{"formula": "NiAl₂GeO₆", "sg": "R3, #146", "xc": "r²SCAN+U", "energy above competing phases [meV/atom]": 38}
{"formula": "Ag₂Hg₂SiSe₃S₂", "sg": "P1, #1", "xc": "DFT-r2SCAN", "energy above competing phases [meV/atom]": 41}
{"formula": "La₃YIr₂", "sg": "R-3m, #166", "xc": "DFT-r2SCAN", "remark": "with spin-orbit coupling", "energy above competing phases [meV/atom]": 45}
{"formula": "Nb₂CuZn₂Al", "sg": "Cmcm, #63", "xc": "DFT-r2SCAN", "energy above competing phases [meV/atom]": 10, "cohesive energy [eV/atom]": 4.17, "states at Fermi level [per eV per atom]": 0.43}
{"formula": "Pb₈ThZr₆TcO₂₄", "sg": "R3, #146", "xc": "DFT-r2SCAN", "remark": "with spin-orbit coupling", "energy above competing phases [meV/atom]": 82}
{"formula": "Sr₃BiCuTi₃O₁₂", "sg": "Cc, #9", "xc": "DFT-r2SCAN", "energy above competing phases [meV/atom]": 36}
{"formula": "Ba₇CuNb₁₆O₄₈", "sg": "Pm, #6", "xc": "r²SCANh", "energy above competing phases [meV/atom]": 16}
{"formula": "Ba6Ga10Al2O23(O2)", "sg": "C2", "xc": "DFT-r2SCAN", "energy above competing phases [meV/atom]": 30}
{"formula": "Mo7Si15BAsO48", "sg": "P1", "xc": "r²SCAN+U", "energy above competing phases [meV/atom]": 96}
{"formula": "Sc₄Nb₄F₂₇", "sg": "P-1, #2", "xc": "DFT-r2SCAN", "energy above competing phases [meV/atom]": 30}
{"formula": "Cu₂WO₄", "sg": "C2/c, #15", "xc": "DFT-r2SCAN", "energy above competing phases [meV/atom]": 30}
{"formula": "L12 NbCo₃", "sg": "Pm-3m, #221", "xc": "DFT-r2SCAN", "energy above competing phases [meV/atom]": 61, "states at Fermi level [per eV per atom]": 0.67}